DFT results

La3S3Se2TeTl3 (Cm, monoclinic), shear strain of +5.4% between the [100] and [010] directions; MACE-MPA-0 (machine-learned potential); energy relative to the unstrained cell: 6.213 meV/atom; shear stress: 1.137 GPa
quaternary Heusler CoFeSiV; r²SCAN; formation energy: -0.41 eV per atom
N4Ta2TiW (P3m1, trigonal); GGA-PBEsol; volume: 10.2 Å³ per atom
CdHg6S7 (R3m); GGA-PBEsol; lowest optical phonon at the zone centre (negative if imaginary): 15.86 cm⁻¹